First-principles data

CuBiSe2 (space group Pnma), temperature: 600, bands: hse06, carriers: electrons, doping: 19 by strained cells' levels (r2SCAN, without spin-orbit coupling) → CBM deformation potential E_def 1.9 eV